DFT results

With phonons at Γ and the response to a field (r²SCAN+rVV10), we obtain for monoclinic BaC3Sr (space group Cm, #8) (temperature: 300, carriers: electrons, doping: 19) a total (electronic + ionic) dielectric constant passed to AMSET of 21.0 and an effective polar-optical-phonon (POP) energy of 41 meV. With HSE06, we obtain for tetragonal Ba2O4Ti (space group I4/mmm, #139) a calculated smallest direct gap of 3.47 eV and a calculated fundamental gap including spin–orbit effects of 3.28 eV. Calculations on trigonal AlGeLaTe (space group P-3m1, #164) with r²SCAN+rVV10 yield a total magnetic moment per atom of 0.00 μ_B/atom. Calculations on orthorhombic CaO3Zr (space group Pnma, #62) with evGW0 yield a calculated bandgap of 6.58 eV. Calculations on the (131) orthorhombic Ca2GePd2 surface (space group Cmce, #64) with r²SCAN+rVV10 yield an electron work function of 3.42 eV. With r²SCAN+rVV10, we obtain for the (100) cubic ordered Mg0.25Cd0.75S surface (space group P-43m, #215) a γ_surf of 0.77 J/m^2. With r2SCAN, we obtain for the (11-21) hexagonal BFe3Mn3P2 surface (space group P-62m, #189) a γ_surf of 1.88 J/m^2. Calculations on the V_S^× defect in triclinic In2S3Si (space group P-1, #2) with r²SCAN+rVV10 yield a total magnetic moment change ΔM upon vacancy formation of 0.00 μ_B. Calculations on cubic Cs2H6KY (space group Fm-3m, #225) with HSE06 yield a calculated smallest direct gap of 3.90 eV and a calculated fundamental gap including spin–orbit effects of 3.89 eV. Calculations on hexagonal MnNbSi (space group P-62m, #189) with r2SCAN yield a total magnetic moment per atom of 0.00 μ_B/atom. Calculations on orthorhombic In2ScTe4 (space group Cmmm, #65) with r2SCAN yield a formation energy of -0.74 eV/atom. With r2SCAN, we obtain for tetragonal O6Sc2Sr2Y (space group I4/mmm, #139) a total magnetic moment per atom of 0.00 μ_B/atom. Calculations on Na2WO4 (space group Fddd) with r2SCAN yield a calculated density of 4.62 g cm⁻³, an energy above the lowest-energy combination of other phases of 46 meV atom⁻¹ and a cohesive energy Ec of 5.36 eV/atom. Calculations on the C_i defect in hexagonal Ga2GeNi3 (space group P6/mmm, #191) with r2SCAN yield a binding energy Eb of one inserted C atom of -2.86 eV, an excess volume of the cell with one added C atom over the pristine cell of 4.4 Å^3 and a ΔM_tot of the cell on adding one C atom of 0.00 μ_B. With r2SCAN, we obtain for orthorhombic LiNaTe (space group Pnma, #62) a r2SCAN electronic dielectric constant of 4.80. Calculations on a neutral Sc vacancy in ScHfCN (space group P4/mmm) with r2SCAN yield a total magnetic moment change ΔM upon vacancy formation of 0.84 μ_B. With r²SCAN+rVV10, we obtain for monoclinic S7Ta2Zr (space group P2_1/m, #11) a formation energy of -1.27 eV/atom. Calculations on monoclinic ordered IrAsTe0.5Se0.5 (space group P2_1, #4) with r²SCAN+rVV10 yield a formation energy of -0.55 eV/atom. Calculations on rhombohedral Ca33GeMn4O38 (space group R3, #146) with r²SCAN+U (remark: the magnetic order is undecided) yield a total magnetic moment per atom of 0.00 μ_B/atom. Calculations on cubic BiPtSe (space group P2_13, #198) with PBEsol yield a total magnetic moment per atom of 0.00 μ_B/atom. With r2SCAN, we obtain for tetragonal AlO4P (space group P-42_1c, #114) a calculated density of 1.66 g cm⁻³, an energy above the lowest-energy combination of other phases of 34 meV atom⁻¹ and a cohesive energy Ec of 5.88 eV/atom. As measured, AlO4P (trigonal, P3121) has a density of 2.566 g/cm³ (293 K). Calculations on BiMgO3 (space group R3) with r2SCAN yield an energy of the self-trapped hole level above the valence band maximum of 1.04 eV and a stabilisation energy of the self-trapped hole relative to the delocalised hole of 0.44 eV. Calculations on β-Ge3N4 with HSE06 yield a calculated bandgap of 3.74 eV. Calculations on tetragonal Al4Fe5N3O2 (space group P-4m2, #115) with r2SCAN yield an incompressibility of 172 GPa.